At the DFT (r2SCAN) level, Ag$_{3}$Bi$_{3}$NpS$_{8}$ [#166] shows a magnetization of 0.099 T.